Relaxed structures from a DFT study of interstitial C near the interface of SiO2 on the polar faces of 4H-SiC (model 3)

They can include metastable forms and reference structures, such as a clean host or a free molecule. Learned potentials proposed many of the starting structures, and made any amorphous part.

A periodic cell (C92H8O62Si119, charge +2), relaxed in r2SCAN:
281
Lattice="11.0972 0 0 -0.4268 11.089 0 -0.2774 0.1456 26.3739" pbc="T T T"
C 4.129 4.512 0.614
C 3.272 7.498 0.59
C 0.039 0.06 0.74
C 8.034 0.798 0.662
C 5.029 1.533 0.688
C 1.961 2.192 0.74
C 10.129 3.019 0.717
C 7.132 3.771 0.671
C 1.155 5.229 0.736
C 5.512 9.655 0.67
C 9.296 5.974 0.783
C 6.312 6.717 0.754
C 0.332 8.18 0.783
C 8.51 8.992 0.809
C 2.416 10.417 0.836
Si 3.716 2.761 1.221
Si 9.773 1.27 1.261
Si 6.737 2.034 1.296
Si 0.726 3.505 1.319
Si 8.847 4.248 1.307
Si 5.853 4.99 1.302
Si 2.864 5.75 1.26
Si 8.029 7.211 1.329
Si 5.013 7.95 1.291
Si 4.189 10.892 1.268
Si -0.106 6.462 1.354
Si 2.025 8.667 1.367
Si 10.228 9.453 1.392
Si 7.175 10.193 1.357
Si 1.625 0.553 1.609
C 9.725 1.279 3.192
C 6.723 2.024 3.19
C 3.719 2.764 3.157
C 0.743 3.5 3.219
C 8.85 4.238 3.207
C 5.857 4.983 3.193
C 2.88 5.734 3.174
C -0.102 6.461 3.243
C 8.012 7.219 3.221
C 5.006 7.944 3.192
C 7.162 10.166 3.232
C 4.165 10.891 3.19
C 2.034 8.668 3.257
C 10.172 9.428 3.274
C 1.61 0.546 3.403
Si 6.296 0.3 3.833
Si 8.434 2.511 3.821
Si 5.433 3.256 3.806
Si 2.454 4.002 3.812
Si 10.56 4.736 3.843
Si 7.573 5.476 3.824
Si 4.58 6.217 3.819
Si 6.72 8.435 3.833
Si 3.739 9.171 3.845
Si 3.34 1.05 3.869
Si 0.306 1.795 3.89
Si 1.605 6.945 3.857
Si 9.721 7.697 3.862
Si 0.762 9.888 3.928
Si 8.874 10.655 3.856
C 6.293 0.293 5.734
C 8.427 2.509 5.729
C 5.435 3.252 5.716
C 2.454 3.995 5.727
C 10.564 4.734 5.747
C 7.571 5.471 5.728
C 4.579 6.213 5.724
C 6.715 8.426 5.735
C 3.734 9.171 5.748
C 3.322 1.042 5.764
C 0.311 1.785 5.778
C 1.603 6.946 5.757
C 9.712 7.691 5.761
C 0.752 9.899 5.809
C 8.86 10.646 5.757
Si 6.716 2.018 6.339
Si 8.855 4.238 6.344
Si 5.858 4.979 6.335
Si 7.999 7.195 6.349
Si 1.602 0.551 6.382
Si 9.702 1.283 6.367
Si 3.734 2.769 6.354
Si 0.749 3.509 6.369
Si 2.879 5.715 6.358
Si -0.105 6.458 6.368
Si 5.008 7.933 6.352
Si 2.034 8.665 6.385
Si 10.133 9.412 6.388
Si 7.147 10.148 6.354
Si 4.165 10.891 6.365
C 6.711 2.01 8.236
C 8.86 4.237 8.239
C 5.851 4.975 8.233
C 8 7.191 8.243
C 1.593 0.548 8.292
C 9.702 1.275 8.255
C 3.723 2.762 8.251
C 0.748 3.503 8.273
C 2.871 5.712 8.262
C -0.103 6.461 8.27
C 5.002 7.927 8.252
C 2.025 8.667 8.286
C 10.129 9.412 8.293
C 7.143 10.138 8.256
C 4.154 10.886 8.259
Si 7.143 3.743 8.829
Si 10.971 0.054 8.899
Si 7.999 0.777 8.86
Si 4.994 1.528 8.863
Si 2.028 2.277 8.9
Si 10.133 2.995 8.868
Si 4.143 4.478 8.875
Si 1.167 5.226 8.899
Si 9.284 5.968 8.866
Si 6.294 6.7 8.854
Si 3.3 7.427 8.888
Si 0.315 8.181 8.904
Si 8.42 8.904 8.888
Si 5.431 9.65 8.871
Si 2.45 10.396 8.883
C 7.143 3.742 10.703
C 6.295 6.7 10.744
C 7.996 0.763 10.754
C 4.98 1.523 10.764
C 2.027 2.281 10.837
C 10.132 2.981 10.765
C 4.128 4.473 10.783
C 1.158 5.223 10.816
C 9.298 5.969 10.763
C 3.293 7.415 10.809
C 0.316 8.192 10.84
C 8.414 8.887 10.814
C 5.423 9.642 10.771
C 2.441 10.396 10.795
C 10.533 11.144 10.832
Si 6.709 2.014 11.291
Si 8.856 4.234 11.308
Si 5.856 4.971 11.305
Si 1.587 0.55 11.372
Si 9.659 1.292 11.444
Si 0.713 3.501 11.422
Si -0.109 6.458 11.442
Si 7.997 7.138 11.421
Si 5.011 7.908 11.381
Si 2.045 8.67 11.397
Si 10.1 9.413 11.413
Si 7.13 10.132 11.381
Si 4.157 10.882 11.384
Si 3.748 2.765 11.462
Si 2.857 5.691 11.45
C 6.7 1.988 13.111
C 8.879 4.245 13.136
C 5.831 4.974 13.128
C 1.581 0.555 13.326
C 0.689 3.5 13.333
C 5.005 7.876 13.265
C 7.114 10.104 13.265
C 4.165 10.875 13.291
C 9.623 1.304 13.433
C 2.852 5.687 13.405
C -0.084 6.475 13.373
C 7.997 7.097 13.358
C 2.074 8.693 13.389
C 10.085 9.429 13.426
C 3.759 2.763 13.482
Si 0.734 9.902 13.601
Si 6.305 0.329 13.784
Si 6.717 8.342 13.847
Si 3.335 0.996 13.909
Si 0.255 1.782 13.917
Si 8.259 2.658 13.888
Si 5.631 3.294 13.908
Si 10.476 4.756 13.89
Si 7.509 5.256 13.886
Si 4.616 6.132 13.866
Si 2.382 3.958 14.012
Si 1.624 6.971 14.015
Si 9.678 7.646 13.995
Si 3.851 9.153 13.972
Si 8.732 10.663 14.003
C 7.141 3.73 15.127
O 6.406 0.529 15.408
O 10.137 4.869 15.515
O 4.81 5.917 15.479
H 9.683 7.685 15.478
O 6.676 8.234 15.472
O 3.291 0.739 15.555
O 0.428 1.754 15.571
O 1.776 7.262 15.64
O 4.187 9.122 15.613
O 8.427 10.65 15.643
O 2.058 3.85 15.663
H 7.144 3.732 16.213
Si 5.521 8.706 16.507
Si 7.07 11.071 16.475
Si 1.113 2.865 16.558
C 0.631 10.603 16.901
Si 2.718 0.649 17.006
O -0.266 9.941 16.972
Si 10.453 4.972 17.099
Si 4.68 6.005 17.083
Si 1.863 6.794 17.197
O 6.26 9.916 17.293
O 0.554 5.955 17.443
O 7.885 1.156 17.487
O -0.042 3.505 17.47
O 3.135 5.87 17.49
O 5.19 7.491 17.515
O 2.063 1.985 17.562
O 5.45 4.795 17.797
O 9.311 5.577 18.064
O 3.05 10.854 18.05
O 1.849 7.956 18.325
Si 7.607 1.642 18.99
O 7.063 3.163 18.991
Si 5.759 4.092 19.226
O 10.59 7.709 19.425
Si 9.685 6.337 19.491
O 4.526 3.163 19.728
Si 0.995 8.277 19.695
O 1.224 9.911 19.75
Si 2.702 10.603 19.652
O 6.527 0.688 19.752
O 9.025 1.559 19.764
O 8.261 6.756 20.09
O 3.871 9.596 20.069
O 3.097 0.97 20.325
O 6.063 5.256 20.291
O 10.509 5.237 20.361
O 5.955 7.903 20.535
Si 6.833 6.576 20.816
Si 3.935 2.234 20.933
O 1.507 7.731 21.126
Si 4.874 8.924 21.16
Si 6.347 0.617 21.384
Si 9.124 1.689 21.375
O 9.467 3.206 21.739
O 5.128 1.583 21.805
Si 10.394 4.517 21.814
O 5.654 10.175 21.839
O 3.003 3.104 21.887
O 10.191 0.665 22.004
O 7.69 1.25 22.004
O 2.775 5.726 22.106
O 3.932 8.082 22.144
Si 2.527 7.307 22.328
O 7.106 6.365 22.394
O 0.711 4.139 22.463
Si 2.298 4.299 22.698
O 9.648 5.565 22.763
O 8.735 9.657 23.247
Si 8.271 5.998 23.447
Si 9.517 11.066 23.448
O 2.022 7.639 23.86
O -0.113 11.005 24.115
O 2.678 4.258 24.278
O 8.684 7.293 24.298
Si 8.062 8.752 24.414
O 9.05 0.859 24.457
O 7.794 4.909 24.509
O 6.455 8.62 24.513
O 5.281 4.166 24.603
O 7.131 2.437 24.655
O 3.962 9.145 24.692
O 5.984 11.108 24.655
O 4.087 6.443 24.764
Si 3.931 4.864 25.134
Si 3.173 7.765 25.062
Si 7.607 1.006 25.183
Si 6.758 3.886 25.193
Si 5.398 9.686 25.189
Si 0.83 0.392 25.56
O 1.371 1.967 25.695
O 8.542 9.451 25.783
O 1.75 10.545 25.786
H 4.758 1.66 25.962
H 9.884 3.187 25.992
H 0.827 5.369 26.011
H 6.052 6.859 26.032
H 9.056 6.134 26.069
H 0.056 8.337 26.058

A periodic cell (C92H8O62Si119, charge +2), relaxed in r2SCAN:
281
Lattice="11.0972 0 0 -0.4268 11.089 0 -0.2774 0.1456 26.3739" pbc="T T T"
C 4.125 4.501 0.592
C 3.276 7.491 0.571
C 0.036 0.049 0.729
C 8.031 0.788 0.657
C 5.03 1.529 0.679
C 1.967 2.168 0.718
C 10.133 3.008 0.71
C 7.135 3.766 0.658
C 1.16 5.216 0.725
C 6.313 6.71 0.741
C 5.509 9.648 0.66
C 9.3 5.964 0.772
C 0.334 8.171 0.768
C 8.509 8.981 0.798
C 2.42 10.422 0.81
Si 3.723 2.762 1.22
Si 9.761 1.263 1.261
Si 6.739 2.032 1.292
Si 0.717 3.503 1.325
Si 8.844 4.244 1.302
Si 5.85 4.985 1.288
Si 2.868 5.744 1.253
Si 8.026 7.204 1.324
Si 5.013 7.945 1.283
Si 4.197 10.89 1.269
Si -0.108 6.454 1.35
Si 2.024 8.653 1.359
Si 10.222 9.442 1.391
Si 7.171 10.187 1.353
Si 1.605 0.539 1.613
C 3.725 2.759 3.147
C 9.734 1.272 3.185
C 6.73 2.019 3.183
C 0.754 3.492 3.211
C 8.859 4.232 3.198
C 5.863 4.978 3.179
C 2.888 5.73 3.164
C -0.092 6.456 3.233
C 8.021 7.213 3.212
C 5.014 7.939 3.182
C 2.044 8.668 3.243
C 7.17 10.159 3.226
C 4.173 10.887 3.184
C 10.181 9.421 3.267
C 1.617 0.539 3.397
Si 6.304 0.297 3.834
Si 8.44 2.507 3.824
Si 5.441 3.255 3.806
Si 2.464 4.001 3.817
Si 10.565 4.735 3.847
Si 7.578 5.473 3.824
Si 4.588 6.215 3.82
Si 6.725 8.429 3.835
Si 3.749 9.167 3.847
Si 3.35 1.047 3.872
Si 0.31 1.791 3.897
Si 1.614 6.941 3.859
Si 9.726 7.692 3.866
Si 0.768 9.882 3.937
Si 8.879 10.649 3.861
C 6.308 0.288 5.729
C 8.444 2.507 5.723
C 5.449 3.251 5.706
C 2.469 3.996 5.721
C 10.58 4.733 5.74
C 7.585 5.47 5.721
C 4.594 6.212 5.718
C 6.729 8.421 5.732
C 3.748 9.168 5.744
C 3.337 1.04 5.759
C 0.328 1.783 5.775
C 1.618 6.946 5.751
C 9.726 7.688 5.757
C 0.768 9.895 5.808
C 8.876 10.641 5.753
Si 6.73 2.016 6.339
Si 8.871 4.238 6.348
Si 5.873 4.978 6.341
Si 1.621 0.547 6.396
Si 9.72 1.279 6.373
Si 3.75 2.768 6.36
Si 0.767 3.509 6.377
Si 2.897 5.715 6.367
Si -0.087 6.458 6.38
Si 8.015 7.193 6.36
Si 5.022 7.93 6.364
Si 2.051 8.662 6.401
Si 10.151 9.408 6.403
Si 7.163 10.142 6.36
Si 4.18 10.887 6.373
C 6.729 2.011 8.222
C 3.743 2.765 8.243
C 8.88 4.242 8.231
C 5.871 4.979 8.229
C 8.022 7.194 8.246
C 1.616 0.547 8.289
C 9.726 1.273 8.251
C 0.771 3.506 8.267
C 2.892 5.717 8.259
C -0.083 6.464 8.271
C 5.02 7.926 8.256
C 2.047 8.666 8.29
C 10.154 9.41 8.296
C 7.166 10.132 8.252
C 4.173 10.883 8.257
Si 8.016 0.776 8.85
Si 7.165 3.745 8.829
Si 11.002 0.05 8.919
Si 5.012 1.528 8.865
Si 2.052 2.275 8.913
Si 10.157 2.998 8.866
Si 4.163 4.48 8.884
Si 1.192 5.231 8.909
Si 9.307 5.972 8.88
Si 6.318 6.704 8.867
Si 3.32 7.428 8.92
Si 0.342 8.184 8.933
Si 8.451 8.905 8.912
Si 5.454 9.649 8.879
Si 2.469 10.393 8.91
C 8.013 0.762 10.728
C 10.158 2.988 10.749
C 7.17 3.746 10.693
C 6.328 6.707 10.75
C 5.003 1.526 10.751
C 2.054 2.28 10.822
C 4.155 4.481 10.779
C 1.188 5.232 10.809
C 9.322 5.978 10.771
C 3.314 7.424 10.834
C 8.466 8.894 10.835
C 5.456 9.641 10.772
C 2.464 10.396 10.805
C -0.529 11.144 10.834
C 0.352 8.192 10.851
Si 6.727 2.017 11.278
Si 8.885 4.24 11.31
Si 5.882 4.977 11.308
Si 1.621 0.552 11.436
Si 9.678 1.29 11.4
Si 0.75 3.509 11.412
Si 5.037 7.91 11.401
Si 7.166 10.133 11.371
Si 4.177 10.883 11.387
Si 3.768 2.772 11.467
Si 2.883 5.694 11.48
Si -0.078 6.466 11.461
Si 8.026 7.152 11.45
Si 2.06 8.685 11.485
Si 10.169 9.421 11.484
C 6.726 1.993 13.091
C 8.911 4.249 13.133
C 5.866 4.981 13.123
C 1.622 0.583 13.32
C 9.629 1.305 13.346
C 0.718 3.512 13.292
C 5.045 7.88 13.285
C 7.16 10.112 13.27
C 4.199 10.871 13.273
C 3.802 2.776 13.45
C 2.877 5.67 13.445
C -0.053 6.473 13.376
C 8.026 7.114 13.403
C 2.087 8.708 13.412
C 10.194 9.431 13.45
Si 6.326 0.332 13.752
Si 0.264 1.792 13.844
Si 3.374 1.021 13.926
Si 8.286 2.657 13.862
Si 5.65 3.297 13.891
Si 10.52 4.75 13.894
Si 7.542 5.258 13.893
Si 4.645 6.13 13.875
Si 6.742 8.366 13.884
Si 8.837 10.646 13.87
Si 1.655 6.987 14.04
Si 9.735 7.664 14.017
Si 3.843 9.148 13.957
Si 2.395 3.907 14.052
Si 0.84 9.985 14.063
C 7.163 3.722 15.115
O 6.428 0.548 15.374
O 3.444 0.842 15.549
O 0.076 1.846 15.455
O 10.204 4.822 15.517
O 4.904 5.933 15.481
H 9.746 7.661 15.499
O 6.696 8.45 15.526
O 4.144 9.108 15.6
O 2.042 3.615 15.677
O 1.749 7.196 15.671
O 1.048 10.233 15.702
C 8.57 10.529 15.95
H 7.162 3.724 16.2
Si 1.002 2.632 16.529
Si 5.441 8.753 16.532
Si 2.418 0.159 16.604
Si 6.822 11.166 16.649
O 9.392 10.072 16.661
Si 10.499 4.87 17.111
Si 4.704 6.011 17.079
Si 1.85 6.744 17.227
O 1.696 1.428 17.333
O 6.004 10.009 17.412
O 7.675 1.327 17.532
O -0.022 3.407 17.509
O 0.585 5.848 17.502
O 3.162 5.847 17.451
O 5.196 7.503 17.512
O 5.492 4.831 17.823
O 2.746 10.535 17.824
O 9.307 5.485 18.019
O 1.827 7.841 18.41
Si 7.514 1.746 19.079
O 7.017 3.269 19.196
Si 5.665 4.158 19.287
Si 9.612 6.256 19.448
O 10.502 7.631 19.422
Si 2.576 10.534 19.441
O 4.426 3.201 19.689
Si 0.903 8.214 19.709
O 6.452 0.73 19.766
O 8.948 1.6 19.803
O 1.144 9.828 19.815
O 3.82 9.62 19.945
O 8.157 6.652 20.009
O 3.065 0.938 20.084
O 10.409 5.151 20.347
O 5.866 5.33 20.371
O 5.927 7.969 20.512
Si 3.811 2.186 20.809
Si 6.753 6.612 20.799
Si 4.771 8.957 21.069
O 1.363 7.628 21.159
Si 6.231 0.629 21.387
Si 9.032 1.692 21.415
O 4.988 1.585 21.756
O 2.85 3.027 21.787
O 9.388 3.19 21.848
Si 10.33 4.497 21.822
O 5.521 10.19 21.828
O 10.121 0.66 22
O 7.589 1.236 22.031
O 3.833 8.087 22.047
O 2.769 5.681 22.095
Si 2.466 7.263 22.285
O 7.086 6.445 22.38
O 0.651 4.153 22.487
Si 2.254 4.251 22.644
O 9.613 5.59 22.748
O 8.737 9.631 23.246
Si 8.237 6.021 23.421
Si 9.502 11.048 23.431
O 2.016 7.593 23.851
O -0.12 11.004 24.1
O 2.68 4.198 24.228
O 8.665 7.278 24.328
Si 8.056 8.741 24.412
O 9.048 0.821 24.472
O 7.748 4.926 24.479
O 6.45 8.623 24.518
O 5.265 4.106 24.6
O 7.165 2.436 24.653
O 3.954 9.122 24.677
O 5.96 11.114 24.657
O 4.092 6.406 24.751
Si 3.175 7.73 25.024
Si 3.913 4.823 25.092
Si 7.602 0.994 25.173
Si 6.754 3.879 25.172
Si 5.383 9.683 25.171
Si 0.808 0.385 25.544
O 1.385 1.958 25.701
O 8.542 9.445 25.782
O 1.767 10.585 25.782
H 4.761 1.657 25.953
H 9.887 3.178 25.985
H 0.831 5.353 25.999
H 6.053 6.855 26.019
H 0.052 8.327 26.044
H 9.054 6.128 26.057

A periodic cell (C92H8O62Si119, charge +2), relaxed in r2SCAN:
281
Lattice="11.0972 0 0 -0.4268 11.089 0 -0.2774 0.1456 26.3739" pbc="T T T"
C 4.126 4.51 0.598
C 3.272 7.5 0.578
C 0.033 0.055 0.733
C 8.029 0.794 0.656
C 5.027 1.534 0.678
C 1.963 2.174 0.718
C 10.129 3.014 0.712
C 7.133 3.77 0.663
C 1.157 5.222 0.726
C 6.309 6.716 0.744
C 5.509 9.653 0.663
C 9.296 5.971 0.775
C 0.33 8.178 0.77
C 8.506 8.986 0.796
C 2.417 10.428 0.814
Si 3.72 2.769 1.22
Si 9.758 1.269 1.263
Si 6.736 2.037 1.292
Si 0.713 3.509 1.326
Si 8.841 4.249 1.306
Si 5.85 4.99 1.294
Si 2.865 5.751 1.256
Si 8.022 7.21 1.326
Si 5.01 7.951 1.287
Si 4.194 10.895 1.27
Si -0.112 6.46 1.352
Si 2.018 8.66 1.364
Si 10.217 9.447 1.392
Si 7.169 10.193 1.354
Si 1.601 0.547 1.616
C 3.717 2.764 3.148
C 9.726 1.277 3.187
C 6.723 2.023 3.184
C 0.746 3.497 3.212
C 8.853 4.237 3.201
C 5.857 4.983 3.183
C 2.881 5.735 3.166
C -0.099 6.461 3.235
C 8.013 7.218 3.214
C 5.006 7.944 3.185
C 2.035 8.673 3.245
C 7.163 10.164 3.227
C 4.166 10.892 3.184
C 10.173 9.427 3.268
C 1.609 0.545 3.399
Si 6.297 0.301 3.836
Si 8.431 2.512 3.826
Si 5.434 3.259 3.808
Si 2.456 4.006 3.818
Si 10.557 4.74 3.849
Si 7.571 5.478 3.827
Si 4.58 6.22 3.821
Si 6.718 8.435 3.837
Si 3.74 9.173 3.848
Si 3.341 1.052 3.873
Si 0.301 1.796 3.898
Si 1.605 6.947 3.86
Si 9.718 7.697 3.868
Si 0.759 9.887 3.938
Si 8.871 10.655 3.862
C 6.296 0.293 5.729
C 8.431 2.51 5.724
C 5.437 3.254 5.708
C 2.457 3.999 5.722
C 10.568 4.737 5.742
C 7.573 5.473 5.722
C 4.582 6.216 5.718
C 6.717 8.427 5.731
C 3.735 9.173 5.744
C 3.324 1.045 5.76
C 0.315 1.787 5.776
C 1.606 6.951 5.752
C 9.715 7.693 5.758
C 0.755 9.901 5.808
C 8.864 10.646 5.754
Si 6.719 2.019 6.343
Si 5.861 4.981 6.341
Si 1.607 0.552 6.397
Si 9.707 1.283 6.377
Si 3.737 2.771 6.362
Si 0.754 3.513 6.379
Si 8.859 4.24 6.35
Si 2.884 5.719 6.367
Si -0.099 6.462 6.38
Si 8.002 7.197 6.359
Si 5.01 7.934 6.362
Si 2.038 8.668 6.399
Si 10.138 9.413 6.404
Si 7.151 10.148 6.362
Si 4.168 10.893 6.373
C 6.715 2.014 8.227
C 3.726 2.769 8.245
C 8.865 4.243 8.233
C 5.855 4.981 8.228
C 8.005 7.197 8.243
C 1.598 0.552 8.291
C 9.709 1.278 8.253
C 0.754 3.509 8.269
C 2.875 5.72 8.259
C -0.097 6.469 8.271
C 5.004 7.93 8.251
C 2.029 8.671 8.289
C 10.136 9.416 8.295
C 7.149 10.139 8.251
C 4.157 10.889 8.256
Si 7.149 3.748 8.832
Si 10.98 0.056 8.921
Si 8.003 0.779 8.863
Si 4.998 1.532 8.868
Si 2.033 2.28 8.914
Si 10.14 2.999 8.875
Si 4.147 4.484 8.883
Si 1.174 5.232 8.91
Si 9.292 5.974 8.876
Si 6.3 6.706 8.862
Si 3.302 7.433 8.911
Si 0.323 8.189 8.931
Si 8.431 8.91 8.907
Si 5.437 9.653 8.879
Si 2.453 10.399 8.905
C 7.998 0.767 10.741
C 7.15 3.749 10.696
C 6.304 6.708 10.741
C 10.971 0.06 10.837
C 4.986 1.53 10.755
C 2.033 2.284 10.829
C 10.138 2.987 10.757
C 4.134 4.484 10.777
C 1.165 5.233 10.814
C 9.306 5.977 10.763
C 3.291 7.427 10.822
C 8.434 8.897 10.819
C 5.431 9.646 10.765
C 2.447 10.401 10.802
C 0.325 8.202 10.854
Si 6.712 2.019 11.289
Si 8.865 4.242 11.312
Si 5.862 4.981 11.307
Si 1.596 0.552 11.417
Si 9.661 1.294 11.442
Si 0.725 3.509 11.422
Si 8.007 7.152 11.431
Si 5.013 7.915 11.39
Si 7.139 10.135 11.385
Si 4.163 10.887 11.388
Si 3.751 2.776 11.466
Si 2.862 5.699 11.47
Si -0.099 6.471 11.459
Si 2.041 8.69 11.463
Si 10.122 9.427 11.474
C 6.707 1.996 13.1
C 8.89 4.252 13.132
C 5.842 4.983 13.123
C 1.6 0.576 13.319
C 0.695 3.511 13.315
C 5.014 7.881 13.264
C 7.122 10.108 13.259
C 4.178 10.882 13.276
C 9.618 1.304 13.393
C 2.857 5.683 13.424
C -0.074 6.485 13.381
C 8.007 7.105 13.359
C 2.077 8.711 13.416
C 10.107 9.444 13.433
C 3.775 2.781 13.451
Si 6.312 0.333 13.78
Si 6.724 8.35 13.85
Si 3.354 1.02 13.904
Si 0.252 1.788 13.878
Si 8.269 2.659 13.877
Si 5.638 3.301 13.899
Si 10.491 4.762 13.891
Si 7.52 5.264 13.887
Si 4.624 6.138 13.87
Si 0.753 9.954 13.913
Si 2.383 3.938 14.034
Si 1.639 6.987 14.036
Si 9.692 7.67 14.003
Si 3.851 9.161 13.969
Si 8.748 10.661 14
C 7.148 3.733 15.118
O 6.431 0.544 15.397
O 3.418 0.844 15.537
O 0.293 1.756 15.514
O 10.162 4.846 15.513
O 4.84 5.928 15.478
H 9.686 7.676 15.486
O 6.678 8.247 15.472
O 4.197 9.144 15.605
O 8.44 10.663 15.633
O 2.051 3.734 15.674
O 1.78 7.231 15.666
C 0.784 10.223 16.022
H 7.152 3.732 16.204
Si 5.526 8.731 16.506
Si 7.092 11.087 16.467
Si 1.067 2.742 16.552
O 0.01 9.644 16.696
Si 2.569 0.406 16.809
Si 10.474 4.92 17.1
Si 4.696 6.022 17.081
Si 1.866 6.759 17.222
O 6.275 9.938 17.288
O 7.901 1.181 17.473
O 1.899 1.708 17.483
O -0.04 3.454 17.479
O 3.156 5.844 17.479
O 0.57 5.899 17.467
O 5.182 7.516 17.512
O 5.494 4.835 17.803
O 2.909 10.685 17.935
O 9.31 5.529 18.042
O 1.858 7.879 18.386
Si 7.611 1.653 18.974
O 7.052 3.168 19.003
Si 5.745 4.094 19.219
O 10.551 7.665 19.425
Si 9.655 6.296 19.465
Si 2.647 10.558 19.547
O 6.544 0.675 19.723
O 4.497 3.165 19.677
Si 0.951 8.242 19.701
O 9.018 1.594 19.773
O 1.195 9.858 19.804
O 3.86 9.599 20.005
O 8.221 6.707 20.057
O 3.092 0.943 20.206
O 6.022 5.226 20.332
O 10.463 5.191 20.353
O 5.92 7.88 20.531
Si 3.902 2.2 20.847
Si 6.804 6.557 20.805
O 1.429 7.664 21.147
Si 4.831 8.924 21.108
Si 6.324 0.6 21.343
Si 9.094 1.692 21.379
O 5.095 1.565 21.741
O 2.975 3.065 21.831
O 9.437 3.196 21.806
Si 10.379 4.502 21.813
O 5.624 10.162 21.809
O 10.173 0.669 22.001
O 7.662 1.224 22.003
O 2.798 5.706 22.106
O 3.877 8.104 22.111
Si 2.499 7.286 22.302
O 7.111 6.377 22.389
O 0.708 4.134 22.452
Si 2.302 4.269 22.653
O 9.662 5.569 22.773
O 8.73 9.647 23.243
Si 8.276 5.999 23.431
Si 9.506 11.059 23.428
O 2.017 7.61 23.858
O -0.122 10.995 24.11
O 2.69 4.222 24.245
O 8.679 7.285 24.308
Si 8.058 8.743 24.405
O 9.054 0.839 24.468
O 7.796 4.915 24.506
O 6.45 8.617 24.519
O 5.285 4.149 24.599
O 7.147 2.437 24.652
O 3.952 9.139 24.689
O 5.973 11.11 24.654
O 4.095 6.429 24.762
Si 3.173 7.748 25.036
Si 3.927 4.846 25.103
Si 7.605 1 25.169
Si 6.766 3.887 25.177
Si 5.39 9.685 25.175
Si 0.804 0.387 25.549
O 1.381 1.961 25.702
O 8.541 9.444 25.779
O 1.764 10.588 25.787
H 4.758 1.661 25.953
H 9.883 3.184 25.987
H 0.828 5.36 26.001
H 6.05 6.86 26.023
H 0.048 8.333 26.046
H 9.05 6.134 26.06
